Computed values

aqueous [Ca(C2HO4)(H2O)6]⁺, dodecahedral, singlet, ligand bound by 2 carboxyl O, protonated at carboxyl O; ligand, in any protonation state: oxalate | B3LYP-D4/C-PCM with no outer waters | highest harmonic frequency: 3851 cm^-1
clean rutile GeO2(110), ordered monolayer of the amine C12H27N (R-NH2 → RNH2*, R = dodecyl) | BEEF-vdW on rev-vdW-DF2 geometries (remark: not checked against measurements; sensitive to the slab's thickness; a small difference, which magnifies errors) | ΔE per added molecule (2.80 → 3.74 molecules/nm², ΔE < 0 favorable): -1.3 eV
reaction Mo((CH3)3CN)2Cl2* → Mo((CH3)3CN)2Cl* + Cl* on Mo(110) precovered with 24.0 B per nm², simulation cell of 1.75 nm² in the surface plane | optB88-vdW//rev-vdW-DF2 (remark: the same calculation in rev-vdW-DF2 missed its lab check on clean surfaces' barriers; the barrier may be far too high, as the path may not begin at the reactant's lowest pose; the search may have missed a lower arrangement of the layer; no saddle was found on the path) | E_max(proposed path) − E(gas-phase reactant): -2.45 eV
fluorinated m-HfO2(-111) at a coverage of 18.3 F atoms nm⁻², C atom (bonded to O and Co; C-O 1.14 Å, C-Co 1.80 Å; one of 5 alike) of intact adsorbed dicobalt hexacarbonyl tert-butylacetylene, adsorbed at a surface density of 0.76 × 10¹⁴ per cm² | r2SCAN on r2SCAN+rVV10 geometries (remark: the surface is metastable, as it has a lower form; a bond of the surface opens) | Bader effective charge of carbon in the ground state: 1.04 e | full span of initial-state C 1s XPS shifts within the set of like atoms (highest − lowest): 0.33 eV
InP, carbon-for-phosphorus substitution complexed with a carbon-for-phosphorus substitution, charge +1, spin 1/2, about Cs symmetry, nucleus: In with 3 P at 2.56 to 2.63 Å and 1 In at 3.08 Å, 4.02 Å from the atom with the most spin | r2SCAN on HSE06 geometries (remark: this charge is never the stable one; the isotropic part lacks core polarization; in a test radical the isotropic part was over 25% off the all-electron value) | isotropic hyperfine coupling constant a_iso for ¹¹⁵In: 470 MHz | ¹¹⁵In anisotropic HF coupling A_aniso (A∥ = A_iso + 2A_aniso): 27.1 MHz
reaction Hf(cyclo[CCHCHCHCH])(Cp)* → Hf(Cp)* + cyclo[CCHCHCHCH]* on Si-terminated HfSi(210) (axes b < c < a) | RPBE//rev-vdW-DF2 | E_a from the adsorbed reactant: 0.77 eV
amorphous In-Zn oxide (In:Zn = 1:3), Zn atom (bonded to 4 O; 3.84 Å from the defect) at an O vacancy with one H 3.7 Å away (charge -1; as H on metal; the missing O was bonded to 4 Zn; the metals nearest to the vacant site are Zn at 1.3 Å, Zn at 1.7 Å, Zn at 1.7 Å, Zn at 2.8 Å and In at 3.3 Å) | LAK on r2SCAN geometries (remark: such values missed their lab check; a learned potential made the glass; it may ionize in a larger cell; metals trap two of the electrons, and in HSE06 such forms are almost never as stable as charge +1; includes a lasting rearrangement of the glass) | ⁶⁷Zn NMR quadrupolar coupling parameter C_Q: -24.0 MHz
anatase-phase TiO2 in which 1 Ga and 1 Sb replace Ti atoms in a cell of 16 formula units, lowest-energy configuration found, zero stress, space group Pm, axes of the ideal anatase cell with a ≤ b | PBEsol (remark: the same calculation in PBEsol on the r2SCAN+rVV10 structure missed its lab check) | electronic dielectric constant along a: 6.40 | b-axis optical permittivity: 6.34 | ε_∞ along c: 5.95